First-principles data

compound	space group	method	remark	formation energy [eV per atom]	expt.
intermetallic Mg$_{4}$LaY	F$\bar{4}$3m	DFT (r2SCAN)	-	-0.13	-
InAlGa₂Se₆	Cm	MS2	doubtful: it includes the strain energy of another functional's geometry	-0.62	-
LaAlO$_{3}$ (lanthanum aluminum oxide)	P6$_{3}$/mmc	r2SCAN+D3(BJ)	-	-3.36	La2Al2O6 (R-3c): formation enthalpy = -3588 kJ/mol (298 K)
ordered Ba$_{0.5}$Ca$_{0.5}$F$_{2}$	Cmc2$_{1}$	PET-MAD-S 1.6 (machine-learned potential)	-	-4.17	-
Hg5S3Te2	I-4m2	DFT (r2SCAN)	-	-0.19	-
Na3Ca3P2Sb	P-62m	AM05	doubtful: it includes the strain energy of another functional's geometry	-0.72	-
GaGeSbSe$_{4}$	R3m	hybrid DFT (HSE06)	doubtful: it includes the strain energy of another functional's geometry	-0.29	-
Ag4CdN2	R-3m	hybrid DFT (HSE06)	doubtful: it includes the strain energy of another functional's geometry	0.99	-
orthorhombic perovskite BaO$_{3}$Pb	-	DFT (r2SCAN)	-	-1.92	-
ZrNbN$_{2}$ (zirconium niobium nitride)	Pmmn	DFT (r2SCAN)	-	-1.57	-
CdIn$_{2}$O$_{4}$ (cadmium indium oxide)	P$\bar{4}$2m	r2SCAN+D3(BJ)	doubtful: it includes the strain energy of another functional's geometry	-1.38	-
ordered HfS$_{1.5}$Te$_{0.5}$	Pm	HSE06+D3(BJ)	-	-1.64	-
K3TeO3F3	R3	SevenNet-l3i5 (machine-learned potential)	-	-2.02	-
In5Al3P5As3	P3m1	PET-OMAD-S (machine-learned potential)	-	-0.28	-
Ge$_{6}$O$_{8}$Si	F$\bar{4}$3m	DFT (r2SCAN)	-	-1.53	-
LiTcCl6	C2/m	r2SCAN+rVV10	-	-1.09	-
intermetallic SrMgTiPt$_{2}$	I$\bar{4}$m2	r2SCAN+rVV10	doubtful: it includes the strain energy of another functional's geometry	-0.80	-
Ag$_{2}$Cd$_{2}$In$_{2}$Se$_{5}$Te	P1	DFT (PBEsol)	-	-0.39	-
Fr2Rb2Cu3AgTe4	Cm	r2SCAN+rVV10	-	-0.67	-
intermetallic Pt$_{3}$Cu	P6$_{3}$/mmc	hybrid DFT (HSE06)	-	-0.10	-
LaEu$_{3}$Fe$_{4}$C$_{4}$ (lanthanum europium iron carbide)	I4mm	DFT (PBEsol)	-	-0.25	-
At$_{3}$CaNa	P6$_{3}$/mmc	DFT (r2SCAN)	-	-1.54	-
Sr3Ag2PdZn3Ga3	Cm	DFT (PBEsol)	doubtful: it relaxed to a cell whose proportions differ from the given one's by over 8%	-0.34	-
CNV$_{2}$W$_{4}$	P$\bar{3}$m1	MACE-MPA-0 (machine-learned potential)	-	0.06	-
Cl$_{5}$H$_{2}$In	P1	DFT (LDA)	doubtful: it includes the strain energy of another functional's geometry	-0.91	-
NaTlAu$_{2}$Te$_{2}$ (sodium thallium gold telluride)	P$\bar{3}$m1	PET-OMAD-S (machine-learned potential)	-	-0.28	-
Cu3Au-type MnPd$_{3}$	-	DFT (LDA)	doubtful: it includes the strain energy of another functional's geometry	-0.07	-
Ba$_{2}$MgO$_{3}$ (barium magnesium oxide)	Immm	hybrid DFT (HSE06)	-	-2.39	-
Cd$_{2}$Pb$_{3}$S$_{2}$Te$_{3}$	R3m	DFT (r2SCAN)	-	-0.46	-
PbCd2SeS2	Cm	PET-OMAD-S (machine-learned potential)	-	-0.49	-
Co3NiCu2Sn2	Fmmm	rVV10	doubtful: it includes the strain energy of another functional's geometry	0.12	-
GeSe$_{6}$SiZn$_{2}$	R3	optB86b-vdW	doubtful: it includes the strain energy of another functional's geometry	-0.30	-